Simulation summary

When gaseous Ti(OH) is calculated with r2SCAN-D4//PBE0-D3(BJ) (remark: a ground state's spin is unsure), the BS-doublet energy relative to the quartet state is 33.9 kJ/mol.

We ran transition-state theory on ωB97M-V//r2SCAN+rVV10 on the reaction N-[C3H7Cl2Si]* + Ru(EtCp)2 → N-Ru(EtCp)* + [C3H7Cl2Si]EtCp (Ru(EtCp)2 = bis(ethylcyclopentadienyl)ruthenium) at a full inhibitor layer of trichloro(propyl)silane (bound by Si(nPr)Cl3 + H* → SiC3H7Cl2* + HCl; 2.6 per nm²) on amorphous Si3N4, surface groups: 4.3 NH2/nm² + 4.3 NH/nm² (1.16 nm² periodic slab, gas held at 10 Pa) (remark: not checked against measurements; from a constrained structure, not a true saddle; its edge-sharing tetrahedra may be unusually reactive; one patch of a glass that a learned potential made; the slab has a lower form; with estimated vibrations) and found that its log k (base 10, k in s⁻¹) for the surface reaction from the adsorbed state at 250 °C is -48.1.

We ran HSE06 ΔSCF on r2SCAN+rVV10 geometries on a Si atom (in C4H11NSi; bonded to H and N, and to O of the surface) of the adsorbed product of the step O-SiH2(NEt2)* + H → O-SiH(NEt2)* + H2 (earlier: SiH2(NEt2)2 binds at O-H and loses NEt2 as HNEt2) on α-cristobalite SiO2(101) surface with 4.9 single silanol groups per nm² (adsorbate coverage of 0.61 per nm²) (remark: not checked against measurements; the product may have lower forms) and found that its core-level Si 2p3/2 binding-energy shift (relative to Si bonded to 2 H and 2 N in gaseous SiH2(NEt2)2) is 1.00 eV.

We ran RPBE//r2SCAN+rVV10 on the ligand transfer F* + BCl3 → Cl* + BFCl2, which hands Cl to a top Hf atom (originally bonded to 5 F and 3 O) on fluorinated (-111) facet of m-HfO2 carrying 18.3 F per square nanometre (cell area 1.31 nm²) (remark: r2SCAN+rVV10 missed its lab check on barriers; a lower path may exist; a surface atom is also pulled from its site; the product has a lower form; the starting site has a lower form; the surface is metastable, as it has a lower form) and found that its max_(i<j) (E_j − E_i) along the reaction path, including desorption is 0.84 eV.

We ran rev-vdW-DF2 on the dissociation of adsorbed NH3 into adsorbed NH2 and H on CH2CHCH2-precovered Mo(110) (1.8 CH2CHCH2 per nm²) (A = 1.12 nm²) and found that its stretched N-H bond length in the TS geometry (bond breaking) is 1.32 Å, its rigid-slab imaginary frequency at the first-order saddle point, given as a positive number is 1270 cm-1, its Bader charge on the adsorbate in the transition state (net) is -0.34 e and its ZPE(TS) − ZPE(reactant state) is -0.19 eV.

We ran RPA on r2SCAN's orbitals on interstitial Cu in amorphous Sc2O3 (defect charge +1, ensemble average over cells) (remark: not checked against measurements; a learned potential made the glass; from 1 of 2 cells) and found that its barrier change versus r2SCAN for 10 Å migration from the most stable site is 0.11 eV.

We ran vdW-DF2 on Hf(NMe2)4* on bare Ru(0001) (coverage 0.99 × 10¹⁴ cm⁻², molecular state) (remark: the same calculation in r2SCAN+rVV10 missed its lab check) and found that its adsorption energy, defined as E(adsorbate/surface) − E(surface) − E(free adsorbate) is -1.82 eV.

When the reaction SiH4(g) → SiH3* + H* (dissociative adsorption; SiH3 goes to the N atom and H to the Ga atom) at two bonded surface atoms (bare Ga and bare N) on clean GaN (10-10) (surface supercell of 1.32 nm²) is calculated with transition-state theory on ωB97M-V//r2SCAN+rVV10 (remark: r2SCAN+rVV10 missed its lab check on barriers), the log rate (base 10, s⁻¹ per free site) with the gas at 1 Torr as the initial state, at 700 °C is 3.6, the log rate (base 10, s⁻¹ per free site) with the gas at 1 Torr as the initial state, at 900 °C is 3.5, the log rate (base 10, s⁻¹ per free site) with the gas at 1 Torr as the initial state, at 1100 °C is 3.5, the log10(k/s⁻¹) from the adsorbed state at 700 °C is 10.7, the log10(k/s⁻¹) from the adsorbed state at 900 °C is 10.9 and the log10(k/s⁻¹) from the adsorbed state at 1100 °C is 11.0.

We ran r2SCAN meta-GGA on Gd-doped antipolar orthorhombic Pbca Hf0.5Zr0.5O2 with 6.25% Gd on the cation sites and 1.56% charge-compensating O vacancies on the O sites (epitaxially strained to the (111) plane of the polar phase at +1% biaxial strain, in its own lowest-energy orientation, single Hf15Zr15Gd2O63 SQS) (remark: not checked against measurements) and found that its energy above the polar Pca2_1 film is -7.8 meV per formula unit.

We ran r2SCAN meta-GGA on a Zn atom (bonded to 5 O; to 4 O without the defect; 2.32 Å from the defect) at interstitial H (charge +1; as a hydroxyl; nearest metals Zn at 2.3 Å, Ga at 2.5 Å, In at 2.7 Å, Zn at 2.8 Å and Ga at 3.0 Å) in amorphous 1:2:1 indium-gallium-zinc oxide (remark: such values missed their lab check; a learned potential made the glass; includes a lasting rearrangement of the glass; the sign means little, as η is near 1) and found that its zinc-67 quadrupolar coupling C_Q is 22.4 MHz and its η (EFG) is 0.97.

We ran LAK on r2SCAN geometries on an O atom (bonded to 2 In and 1 Zn at 1.94 to 2.07 Å) in amorphous 10:1:1 indium-gallium-zinc oxide (melt-quench model no. 3, without defects) (remark: such values missed their lab check; a learned potential made the glass; the sign means little, as η is near 1) and found that its ¹⁷O NMR quadrupolar coupling parameter C_Q is -3.33 MHz.

When SiCl3OCH(CH3)2* → SiCl2OCH(CH3)2* + Cl* on the Si/Ti-terminated C54-TiSi2(131) surface (lattice parameters a < b < c) is calculated with RPBE//rev-vdW-DF2, the E_TS relative to the gas-phase reactant is 0.53 eV.